Simulation summary

crystal, space group, method, result
C17H20O, Cc, r2SCAN+rVV10, B_0 11 GPa
Fr2RhO3, Cmcm, r2SCAN+rVV10, hole mass parallel to the c-axis 8.5 m₀; effective mass of holes in the b direction 21 m₀
C17H19NO2, P-1, r2SCAN+rVV10, zz component of the N electric-field-gradient tensor in its principal axis system -8.92 ×10²¹ V/m²; electric field gradient asymmetry η at the nitrogen nucleus 0.15; modulus of the nitrogen nuclear quadrupole coupling e²Qq/h 4.41 MHz; highest N NQR frequency 3.47 MHz
La2Ni5Pt5, "Pmmm, no. 47", r2SCAN meta-GGA, n(La 5d) per atom summed over filled states 2.2; band center ε_5d − E_F of occupied La states -3.17 eV; n(La 4f) per atom summed over filled states 0.2; band center ε_4f − E_F of occupied La states -2.15 eV; n(Ni 3d) per atom summed over filled states 8.8; band center ε_3d − E_F of occupied Ni states -1.73 eV
Sc4Pt3Cu, "Pm, no. 6", r2SCAN meta-GGA, "plasma energy ħω_p 3.32 eV; root-mean-square Fermi velocity 3.66 ×10⁵ m/s; λ × ρ_0 17.4 ×10⁻¹⁶ Ω m²; ω_p,min 2.52 eV; maximum Drude plasma frequency 3.98 eV; best-axis ρλ 12.4 ×10⁻¹⁶ Ω m²"
MgTi2, "I4/mmm, no. 139", r2SCAN meta-GGA, Ti 3d projected DOS at the Fermi level (states/eV per Ti atom) 0.59
Nb2MoIr, "P4/mmm, no. 123", r2SCAN meta-GGA, bandwidth of hyperbolic dispersion 0.00 eV; average imaginary part of the interband relative permittivity (800–2500 nm) 55
FeCm3O6, "Cmc2_1, no. 36", r2SCAN+U, net magnetic moment 0.00 μB per formula unit